First-principles data

According to LDA, In₂Ga₃Al₃N₈ (space group Pm) (Pm configuration, 53% heteroatomic pairs) (remark: doubtful: it includes the strain energy of another functional's geometry) has a ΔE relative to the Pm ordered structure (60% unlike pairs) of -0.385 meV/atom.